First-principles data

crystal	space group	system	functional	remark	result
SrAs$_{2}$O$_{6}$	P-31m, trigonal	nitrogen replacing oxygen	HSE06	-	charge-state transition level (+1/0) referenced to the VBM 1.29 eV; charge-state transition level (+1/0) under the CBM 4.30 eV; charge-state transition level (0/-1) referenced to the VBM 3.09 eV; charge-state transition level (0/-1) under the CBM 2.50 eV
Dy$_{3}$AgGeS$_{7}$	P6$_{3}$, hexagonal	vacancy on the silver sublattice	HSE06	4f levels left out	charge-state transition level (+1/0) referenced to the VBM 0.33 eV; charge-state transition level (+1/0) under the CBM 2.60 eV; charge-state transition level (0/-1) referenced to the VBM 0.69 eV; charge-state transition level (0/-1) under the CBM 2.24 eV
Rb$_{3}$Pr$_{3}$P$_{4}$S$_{16}$	P-1, triclinic	zirconium replacing praseodymium, on the 2i (0.27, 0.98, 0.53) site	HSE06	4f levels left out	charge-state transition level (+1/0) referenced to the VBM 2.11 eV; charge-state transition level (+1/0) under the CBM 1.16 eV
TiGeO$_{4}$	P2$_{1}$/c, monoclinic	fluorine replacing oxygen, Wyckoff 4e, x = 0.16, y = 0.19, z = 0.36	HSE06	further charges may be stable	charge-state transition level (+1/0) referenced to the VBM 2.96 eV; charge-state transition level (+1/0) under the CBM 0.26 eV
Ba2InNbO6	Fm-3m	Nb vacancy	r2SCAN with HSE06 band edges	further charges may be stable	charge-state transition level (-1/-5) referenced to the VBM 2.10 eV; charge-state transition level (-1/-5) under the CBM 3.02 eV
Ag8GeS6	Pna21	Al on Ge's site	HSE06	-	charge-state transition level (0/-1) referenced to the VBM 0.06 eV; charge-state transition level (0/-1) under the CBM 1.48 eV
chalcopyrite zinc tin phosphide	-	antimony replacing tin	r2SCAN with HSE06 band edges	-	charge-state transition level (+1/0) referenced to the VBM 1.18 eV; charge-state transition level (+1/0) under the CBM 0.49 eV; charge-state transition level (0/-1) referenced to the VBM 1.58 eV; charge-state transition level (0/-1) under the CBM 0.09 eV
Ba$_{6}$SnNb$_{4}$O$_{18}$	R-3m, rhombohedral	hydrogen interstitial	HSE06	-	charge-state transition level (+1/0) referenced to the VBM 4.05 eV; charge-state transition level (+1/0) under the CBM 0.72 eV; charge-state transition level (0/-1) referenced to the VBM 4.58 eV; charge-state transition level (0/-1) under the CBM 0.18 eV
Ag$_{2}$BeSnSe$_{4}$	I-42m, tetragonal	vacancy on the silver sublattice	DD-RSH-CAM	-	charge-state transition level (0/-1) referenced to the VBM 0.05 eV; charge-state transition level (0/-1) under the CBM 0.85 eV
chalcopyrite CuGaS2	I-42d	Mg on Cu's site	r2SCAN with HSE06 band edges	further charges may be stable	charge-state transition level (+1/0) referenced to the VBM 2.12 eV; charge-state transition level (+1/0) under the CBM 0.03 eV
fergusonite YNbO4	C2/c	interstitial Nb	HSE06	-	charge-state transition level (+2/+1) referenced to the VBM 3.45 eV; charge-state transition level (+2/+1) under the CBM 1.79 eV; charge-state transition level (+1/0) referenced to the VBM 3.60 eV; charge-state transition level (+1/0) under the CBM 1.64 eV; charge-state transition level (0/-1) referenced to the VBM 4.27 eV; charge-state transition level (0/-1) under the CBM 0.97 eV
BaCu6Ge2S8	Pbcm	Sb on Ge's site, site 4c at 0.01 0.25 0	HSE06	further charges may be stable	charge-state transition level (+1/-1) referenced to the VBM 0.98 eV; charge-state transition level (+1/-1) under the CBM 1.11 eV